Simulation summary

beta-Si3N4, O_i–O_N pair, N site with 3 Si ligands, mean bond length 1.73 Å, net spin moment 1 μB when the charge is 0 and 0 μB when it is -1
functional: HSE06
remark: from an extrapolated curve; such barriers missed their lab check, and real ones can be far lower
activation barrier for capture of an electron at charge 0, Marcus model: 1.59 eV
height of the crossing point above the initial-state minimum in the configuration coordinate diagram, hole capture at q = -1: 0.01 eV
Marcus barrier height for hole trapping at the defect with charge -1: 0.00 eV

Si, F_i–Pt_Si pair, spin magnetic moments of 0 and 1 μB in charge states +1 and 0, respectively, metastable in charge state +1
functional: r2SCAN
remark: such barriers missed their lab check, and real ones can be far lower
activation barrier for capture of an electron at charge +1, Marcus model: 0.21 eV
Marcus barrier height for hole trapping at the defect with charge 0: 0.23 eV

indium gallium zinc oxide InGaZnO4 [No. 10], Zn_Ga–W_In pair, ordered cation arrangement, at the In site with 6 O nearest neighbours, mean distance 2.19 Å, net magnetization 0 μB in charge state +2 and 1 μB in charge state +1
functional: HSE06
remark: from an extrapolated curve; such barriers missed their lab check, and real ones can be far lower
activation barrier for capture of an electron at charge +2, Marcus model: 0.05 eV
Marcus barrier height for hole trapping at the defect with charge +1: 0.35 eV

quartz (SiO2) [No. 154], Zr_Si–Al_Si pair, spin magnetic moments of 2 and 1 μB in charge states +1 and 0, respectively, metastable in charge state 0
functional: DD-r2SCAN
remark: it has rearranged away from the named sites; the same atoms are lower as another defect; the carrier changes its orbital on the way; one vibration describes it poorly; such barriers missed their lab check, and real ones can be far lower
Marcus barrier height for hole trapping at the defect with charge 0: 0.00 eV

zinc-blende BN, Co_B defect, spin state with total moment 2 μB for defect charge 0 and 3 μB for defect charge -1
functional: r2SCAN
remark: such barriers missed their lab check, and real ones can be far lower
Marcus barrier height for hole trapping at the defect with charge -1: 1.16 eV

monoclinic ZrO2 [P21/c], Sb on Zr's site, net spin 0 μB at charge +1 and 1 μB at charge 0
functional: HISS
remark: one charge is never the lowest (negative U); the carrier changes its orbital on the way; such barriers missed their lab check, and real ones can be far lower
activation barrier for capture of an electron at charge +1, Marcus model: 0.00 eV

antiferrodistortive TiSrO3, W_Ti defect, spin state with total moment 0 μB for defect charge +2 and 1 μB for defect charge +1
functional: HISS
remark: depends on the cell's size; may include a distortion of the host itself; from an extrapolated curve; such barriers missed their lab check, and real ones can be far lower
activation barrier for capture of an electron at charge +2, Marcus model: 0.09 eV
Marcus barrier height for hole trapping at the defect with charge +1: 1.88 eV

4H-SiC [P63mc], C on Si's site next to F on C's site, on the hexagonal site of Si and the quasi-cubic site of C, net spin 1 μB at charge +2 and 0 μB at charge +1
functional: DD-r2SCAN
remark: may be a broken-symmetry spin state; other motions may carry the capture; one vibration describes it poorly; the carrier moves to other atoms on the way, and a lower barrier may exist; such barriers missed their lab check, and real ones can be far lower
activation barrier for capture of an electron at charge +2, Marcus model: 0.48 eV

sinoite (Si2N2O), Cr_Si defect, spin state with total moment 2 μB for defect charge 0 and 3 μB for defect charge -1
functional: HISS
remark: such barriers missed their lab check, and real ones can be far lower
activation barrier for capture of an electron at charge 0, Marcus model: 1.50 eV
height of the crossing point above the initial-state minimum in the configuration coordinate diagram, hole capture at q = -1: 1.15 eV
Marcus barrier height for hole trapping at the defect with charge -1: 0.96 eV

alpha-Al2O3, Al_i defect, spin state with total moment 1 μB for defect charge +2 and 0 μB for defect charge +1
functional: DD-r2SCAN
remark: one charge is never the lowest (negative U); such barriers missed their lab check, and real ones can be far lower
activation barrier for capture of an electron at charge +2, Marcus model: 0.06 eV

ZnTe [F-43m], interstitial H, net spin 1 μB at charge 0 and 0 μB at charge -1
functional: HISS
remark: one charge is never the lowest (negative U); one vibration describes it poorly; from an extrapolated curve; such barriers missed their lab check, and real ones can be far lower
activation barrier for capture of an electron at charge 0, Marcus model: 0.01 eV
height of the crossing point above the initial-state minimum in the configuration coordinate diagram, hole capture at q = -1: 0.11 eV
Marcus barrier height for hole trapping at the defect with charge -1: 0.07 eV

bixbyite In2O3 [Ia-3], Cd on In's site, on the In site with 6 O neighbours at a mean 2.19 Å, net spin 2 μB at charge +1 and 1 μB at charge 0
functional: HSE06
remark: the same atoms are lower as another defect; such barriers missed their lab check, and real ones can be far lower
activation barrier for capture of an electron at charge +1, Marcus model: 0.93 eV

aluminum nitride AlN, Mo_Al defect, spin state with total moment 2 μB for defect charge +1 and 1 μB for defect charge 0
functional: HSE06
remark: the spin is unsure; such barriers missed their lab check, and real ones can be far lower
activation barrier for capture of an electron at charge +1, Marcus model: 0.41 eV

zinc-blende GaSb [F-43m], Cr on Ga's site, net spin 3 μB at charge 0 and 4 μB at charge -1
functional: DD-r2SCAN
remark: may be a broken-symmetry spin state; such barriers missed their lab check, and real ones can be far lower
activation barrier for capture of an electron at charge 0, Marcus model: 0.30 eV
Marcus barrier height for hole trapping at the defect with charge -1: 0.23 eV

gallium nitride GaN, Ta_i defect, spin state with total moment 0 μB for defect charge +5 and 1 μB for defect charge +4
functional: HSE06
remark: the same atoms are lower as another defect; an unsure charge correction; such barriers missed their lab check, and real ones can be far lower
activation barrier for capture of an electron at charge +5, Marcus model: 1.08 eV
height of the crossing point above the initial-state minimum in the configuration coordinate diagram, hole capture at q = +4: 0.00 eV
Marcus barrier height for hole trapping at the defect with charge +4: 0.00 eV

β-Ga2O3 [No. 12], Se_O defect, O site with 3 Ga ligands, mean bond length 1.91 Å, net spin moment 0 μB when the charge is +2 and 1 μB when it is +1
functional: DD-r2SCAN
remark: a lower electronic state was found; one charge is never the lowest (negative U); one vibration describes it poorly; such barriers missed their lab check, and real ones can be far lower
activation barrier for capture of an electron at charge +2, Marcus model: 0.03 eV

monoclinic HfO2 [P21/c], Si on Hf's site next to W on Hf's site, net spin 1 μB at charge -1 and 2 μB at charge -2, in a metastable form at charge -1
functional: HSE06
remark: may be a broken-symmetry spin state; the carrier changes its orbital on the way; such barriers missed their lab check, and real ones can be far lower
activation barrier for capture of an electron at charge -1, Marcus model: 0.02 eV

zinc-blende InP [F-43m], Cu on In's site, net spin 2 μB at charge 0 and 1 μB at charge -1
functional: HISS
remark: such barriers missed their lab check, and real ones can be far lower
Marcus barrier height for hole trapping at the defect with charge -1: 0.04 eV

anatase TiO2, Fe_Ti defect, spin state with total moment 3 μB for defect charge +1 and 4 μB for defect charge 0
functional: HSE06
remark: the same atoms are lower as another defect; such barriers missed their lab check, and real ones can be far lower
activation barrier for capture of an electron at charge +1, Marcus model: 0.78 eV